## [Cr(C4H4O6)(H2O)4]⁺ in aqueous solution, octahedral, quartet, ligand bound by 1 alcohol O and 1 carboxyl O, protonated at alcohol O and carboxyl O; ligand, in any protonation state: L-tartrate
B3LYP-D4/C-PCM with no outer waters results
bond length from Cr to the ligand's alcohol O: 1.871 Å
Cr-O(carboxy) bond length: 1.938 Å
shortest Cr–O(water) distance: 2.016 Å
maximum Cr–O(water) bond length: 2.073 Å